Computed values

Within r²SCAN+DMFT at 600 K with J = 0.6 eV and a fixed double counting, paramagnetic, TiFeGe (P-62m) (j: 0.6, double counting: fixed, bands: r2scan, kelvin: 600) is found to have a DMFT-calculated electronic gap of the paramagnet of 0.0 eV, a largest dynamically screened local magnetic moment along a single axis in the paramagnetic phase (DMFT) of 0.68 Bohr magnetons and a largest DMFT instantaneous on-site magnetic moment (z component) of 1.75 Bohr magnetons.
La3V4O12 (I4/mmm) (double counting: following, bands: pbesol, kelvin: 600) was studied in PBEsol+DMFT at 600 K, paramagnetic, where its DMFT-calculated electronic gap of the paramagnet equals 0.0 eV, its ratio of the DMFT effective mass to the band mass equals 2.04, its electronic specific heat coefficient γ per formula unit from dynamical mean-field theory equals 60.7 mJ/(mol K²), its largest dynamically screened local magnetic moment along a single axis in the paramagnetic phase (DMFT) equals 0.67 Bohr magnetons and its largest DMFT instantaneous on-site magnetic moment (z component) equals 1.64 Bohr magnetons.
Within r²SCAN+DMFT at 600 K with a fixed double counting, paramagnetic, CaNbV2N5 (Cmcm) (double counting: fixed, bands: r2scan, kelvin: 600) is found to have a DMFT-calculated electronic gap of the paramagnet of 0.0 eV, a ratio of the DMFT effective mass to the band mass of 1.34, an electronic specific heat coefficient γ per formula unit from dynamical mean-field theory of 22.2 mJ/(mol K²), a largest dynamically screened local magnetic moment along a single axis in the paramagnetic phase (DMFT) of 0.32 Bohr magnetons and a largest DMFT instantaneous on-site magnetic moment (z component) of 1.65 Bohr magnetons.
MnFeB (C2/m) (double counting: fixed, kelvin: 600) was studied in r²SCAN+DMFT at 600 K with a fixed double counting, paramagnetic, where its DMFT-calculated electronic gap of the paramagnet equals 0.0 eV.
Ti4GaN2 (Cmcm) was studied in PBEsol+DMFT at 600 K with a fixed double counting, paramagnetic, where its DMFT-calculated electronic gap of the paramagnet equals 0.0 eV, its ratio of the DMFT effective mass to the band mass equals 1.19, its electronic specific heat coefficient γ per formula unit from dynamical mean-field theory equals 9.9 mJ/(mol K²), its largest DMFT instantaneous on-site magnetic moment (z component) equals 1.56 Bohr magnetons and its largest dynamically screened local magnetic moment along a single axis in the paramagnetic phase (DMFT) equals 0.10 Bohr magnetons.
Ti2TaMn3Ge3 (Amm2) (double counting: fixed, bands: r2scan, kelvin: 600) was studied in r²SCAN+DMFT at 600 K with a fixed double counting, paramagnetic, where its DMFT-calculated electronic gap of the paramagnet equals 0.0 eV, its ratio of the DMFT effective mass to the band mass equals 1.43, its electronic specific heat coefficient γ per formula unit from dynamical mean-field theory equals 11.6 mJ/(mol K²), its largest dynamically screened local magnetic moment along a single axis in the paramagnetic phase (DMFT) equals 0.26 Bohr magnetons and its largest DMFT instantaneous on-site magnetic moment (z component) equals 1.84 Bohr magnetons.
Li2NiMn2AlO8 (C2/m) (double counting: following, bands: pbesol, kelvin: 600) was studied in PBEsol+DMFT at 600 K, paramagnetic, where its DMFT-calculated electronic gap of the paramagnet equals 0.6 eV, its largest dynamically screened local magnetic moment along a single axis in the paramagnetic phase (DMFT) equals 2.96 Bohr magnetons and its largest DMFT instantaneous on-site magnetic moment (z component) equals 3.16 Bohr magnetons.
LuFeAl2 (Cmcm) (double counting: fixed, bands: pbesol, kelvin: 600) was studied in PBEsol+DMFT at 600 K with a fixed double counting, paramagnetic, where its DMFT-calculated electronic gap of the paramagnet equals 0.0 eV, its ratio of the DMFT effective mass to the band mass equals 1.47, its electronic specific heat coefficient γ per formula unit from dynamical mean-field theory equals 14.4 mJ/(mol K²), its largest dynamically screened local magnetic moment along a single axis in the paramagnetic phase (DMFT) equals 0.60 Bohr magnetons and its largest DMFT instantaneous on-site magnetic moment (z component) equals 1.79 Bohr magnetons.